crystal & system & theory & remark & harmonic Gibbs free energy of adsorption at 10 Pa and 200 °C [eV] & harmonic Gibbs free energy of adsorption at 10 Pa and 300 °C [eV] & harmonic Gibbs free energy of adsorption at 10 Pa and 400 °C [eV] \\
\hline
SiBr$_2$I$_2$ on the Si-terminated (111) surface of C54-phase TiSi$_2$ & - & rev-vdW-DF2 & this method missed its lab check on binding energies & 0.69 & 0.96 & 1.22 \\
Ru(C6H6)(tmm) adsorbed on Ru(0001) & tmm: trimethylenemethane & r²SCAN+rVV10//rev-vdW-DF2 & the same calculation in rev-vdW-DF2 missed its lab check on binding energies & -0.88 & -0.62 & -0.37 \\
SiH$_3$OC(CH$_3$)(CHC(CH$_3$)(O)) on Mo(111) & - & optB88-vdW//rev-vdW-DF2 & the same calculation in rev-vdW-DF2 missed its lab check on binding energies; a lower, chelated state may have been missed & -2.25 & -1.93 & -1.62 \\
F_ad on the Si-terminated (112) facet of tetragonal MoSi$_2$ & - & rev-vdW-DF2 & this method missed its lab check on binding energies & -4.59 & -4.38 & -4.18 \\
CH$_3$OH adsorbate on CoSi$_2$(111), Si-terminated & - & rev-vdW-DF2 & this method missed its lab check on binding energies & 0.63 & 0.86 & 1.09 \\
Al(C2H5)F2 adsorbed on Al/Co-terminated CoAl(110) & - & optB88-vdW//rev-vdW-DF2 & the same calculation in rev-vdW-DF2 missed its lab check on binding energies & -0.46 & -0.18 & 0.09 \\
Cu(iPr-amd) adsorbed on Cu(111) & iPr-amd: N,N'-diisopropylacetamidinate & r²SCAN+rVV10//rev-vdW-DF2 & the same calculation in rev-vdW-DF2 missed its lab check on binding energies & -2.02 & -1.71 & -1.40 \\
adsorbed CH$_2$CHCCH on Ni–Si-terminated NiSi(010) (lattice constants ordered b < a < c) & - & r²SCAN+rVV10//rev-vdW-DF2 & the same calculation in rev-vdW-DF2 missed its lab check on binding energies & -2.40 & -2.09 & -1.78 \\